According to r²SCAN, Al substituting for Si at the B20 CoSi(001)/Ti-terminated TiN(111) coincidence interface (one solute per 1.15 nm² of interface, lattice-matched at 6:15 surface cells with a 0° twist, mismatch strain of 1.5% and -2.4% taken up by TiN) (remark: not checked against measurements; an idealized interface, with no sites tried inside the TiN; the host has moments that may be an artifact; the interface was relaxed in a higher electronic state; the conductor would break within itself first) has an energy to move a solute from a substitutional site in bulk CoSi to the CoSi fracture surface (negative if bound) of 0.00 eV.
At the r²SCAN level, B substituting for Si at the coincidence interface of B20 CoSi(001) with Ta-terminated WC-type TaN(0001) (one solute atom per 1.54 nm², matched at 8:21 surface cells, rotated by 0°, TaN strained by -0.5% and -1.5%) (remark: not checked against measurements; an idealized interface, with no sites tried inside the TaN; the host has moments that may be an artifact; the interface was relaxed in a higher electronic state; the conductor would break within itself first) shows a ΔE_seg (substitutional site in bulk CoSi → TaN fracture surface, < 0 if bound) of 0.60 eV.
According to r²SCAN, Cl substituting for Si at the coincidence interface of B20 CoSi(001) with Ti(0001) (area per solute 1.15 nm², surface cell ratio 6:15, relative rotation 0°, residual Ti strain 3.4% / -0.5%) (remark: not checked against measurements; an idealized interface, with no sites tried inside the Ti; the partner has distorted; a lower structure may exist; a lower, rearranged form isn't counted; the host has moments that may be an artifact; the interface was relaxed in a higher electronic state; the conductor would break within itself first) has an energy to move a solute from a substitutional site in bulk CoSi to the CoSi fracture surface (negative if bound) of -5.33 eV.